Calculated properties

AlBP2 (P-4m2) by r²SCAN0 → theoretical band gap 2.15 eV